| crystal | symmetry | theory | remark | ΔEf [eV/atom] | lab value |
|---|---|---|---|---|---|
| strontium hafnium sulfide (SrHfS3) | No. 63 | MACE-MPA-0 (machine-learned potential) | - | -1.78 | - |
| Fe5Ga2Pb | I4/mmm | r²SCAN | doubtful: it includes the strain energy of another functional's geometry | 0.23 | - |
| Ba6K3SbP2O3 | No. 12 | r²SCAN | - | -1.63 | - |
| Ba2C2Cl | C2/c | HSE06 | doubtful: it includes the strain energy of another functional's geometry | -0.85 | - |
| PbAgI3 | No. 63 | LAK | - | -0.75 | - |
| RuY6O12 | No. 148 | LAK | doubtful: it includes the strain energy of another functional's geometry | -3.36 | - |
| Zn3AuSr4 | No. 25 | r2SCAN+D4+SOC | doubtful: it includes the strain energy of another functional's geometry | -0.33 | - |
| V2InGe | P4/mmm | PBEsol | - | 0.03 | - |
| Pb5SrTe6 | No. 12 | PBEsol | - | -0.59 | - |
| Ag2AlGaS2Te2 | C2 | PET-MAD-S 1.6 (machine-learned potential) | - | -0.56 | - |
| NiPdFe | No. 187 | PBEsol | - | 0.03 | - |
| HfNb2CrC4 | C2/m | r²SCAN | - | -0.59 | - |
| GaRuPdHf | No. 216 | r²SCAN | - | -0.66 | - |
| cobalt monoaluminide (CoAl) | No. 166 | PBEsol | - | -0.25 | CoAl (ξ): formation enthalpy = -0.572 eV/atom |
| Ga2YbP2 | No. 164 | PBEsol | - | -0.55 | - |
| AlLu4SiNO8 | No. 14 | BLYP | doubtful: it includes the strain energy of another functional's geometry | -3.40 | - |
| Cu2Nb | No. 191 | BLYP | - | 0.01 | - |
| Ga2In5As2Sb5 | No. 160 | MS1 | doubtful: it includes the strain energy of another functional's geometry | -0.14 | - |
| Mn2ScCaGe2 | No. 164 | r2SCAN-L | doubtful: it includes the strain energy of another functional's geometry | -0.49 | - |
| CuTaTe5 | No. 63 | HSE06 | doubtful: it includes the strain energy of another functional's geometry | -0.24 | - |
| CeAg2In | P42/mmc | r²SCAN | doubtful: it includes the strain energy of another functional's geometry | -0.06 | - |
| barium aluminum niobate (Ba2AlNbO6) | No. 225 | SevenNet-l3i5+D3(BJ) (machine-learned potential) | - | -2.98 | - |
| Sc2PtAl4Ge2 | I4/mmm | LDA | doubtful: it includes the strain energy of another functional's geometry | -0.72 | - |
| CuAgTa | No. 129 | SCAN | doubtful: it includes the strain energy of another functional's geometry | 0.07 | - |